Task: estimate the PBEsol+D3 result for Mg6SiSnGe (Imm2).
Answer: excess enthalpy over a mechanical mixture of Immm Mg6SiGe2 and Immm Mg6SiSn2 6.061 meV per atom